First-principles data

[optB88-vdW] Al3PN2 in Cmc21, no. 36 (remark: doubtful: it includes the strain energy of another functional's geometry): mixing enthalpy with respect to P63mc AlN and P63mc AlP = 149.4 meV per atom